First-principles data

- HfCl₄ (hafnium tetrachloride) in P2/c: r2SCAN+rVV10 incompressibility 14 GPa
- LuAgSn in P6₃mc: r2SCAN meta-GGA incompressibility 81 GPa
- Ca₂RhIrN₂ in Pmmm: r2SCAN meta-GGA incompressibility 109 GPa
- Bi5CuS8 in F-43m: r2SCAN+rVV10 incompressibility 62 GPa
- Ho₃Ru₂Ge₃ in Cmcm: r2SCAN meta-GGA incompressibility 113 GPa
- Mg₂IrAg₂ in I4/mmm: r2SCAN meta-GGA incompressibility 100 GPa
- AgCuSnTe3 in P21/m: r2SCAN+rVV10 incompressibility 41 GPa
- KPrTe₂ in R3̄m: r2SCAN+rVV10 incompressibility 30 GPa
- Ca₆Ag₂Zn in Fmmm: r2SCAN meta-GGA incompressibility 28 GPa
- Cs₂Na₂ThO₄ in C2/m: r2SCAN meta-GGA incompressibility 41 GPa
- CaMoO₃(SeO₃) in P1̄: r2SCAN meta-GGA incompressibility 72 GPa
- Sc₄Rh₂CuGa in R3̄m: r2SCAN meta-GGA incompressibility 118 GPa
- CaTiIr₂Si in I4̄m2: r2SCAN meta-GGA incompressibility 147 GPa
- TbH₂Br in R3̄m: r2SCAN+rVV10 incompressibility 40 GPa
- alluaudite-type NaCdIn₂(PO₄)₃: r2SCAN meta-GGA incompressibility 92 GPa
- Ga₄SbAs₃ in P4̄3m: r2SCAN+rVV10 incompressibility 69 GPa
- La5Pb3As in P63/mcm: r2SCAN meta-GGA incompressibility 51 GPa
- Sn₆Te₅Se in C2/m: r2SCAN+rVV10 incompressibility 48 GPa
- Gd₃Cu₄Sn₄ in Immm: r2SCAN meta-GGA incompressibility 87 GPa
- Y₄Ru₂Au in R3̄m: r2SCAN meta-GGA incompressibility 90 GPa
- NiInGaF₆ in P312: r2SCAN+U incompressibility 43 GPa
- V2Fe2Co2GaAl in P-4m2: r2SCAN meta-GGA incompressibility 182 GPa
- Ni₂BiTe in P6̄m2: r2SCAN meta-GGA incompressibility 105 GPa
- V4Cr3Ir in P4/mmm: r2SCAN meta-GGA incompressibility 163 GPa
- CaTiRh in P4/nmm: r2SCAN meta-GGA incompressibility 59 GPa
- PrAl₃Br₁₂ in P3₁21: r2SCAN+rVV10 incompressibility 10 GPa
- RhV₄S₈ in P1̄: r2SCAN meta-GGA incompressibility 74 GPa
- MnNi6Zn in P4/mmm: r2SCAN meta-GGA incompressibility 192 GPa
- Cs2NaAuF6 in I4/mmm: r2SCAN meta-GGA incompressibility 31 GPa
- RhAl₅ in I4/mcm: r2SCAN meta-GGA incompressibility 111 GPa
- HfFe₄Cu in F4̄3m: r2SCAN meta-GGA incompressibility 153 GPa
- SrAgBiTe₃ in P2₁/m: r2SCAN+rVV10 incompressibility 37 GPa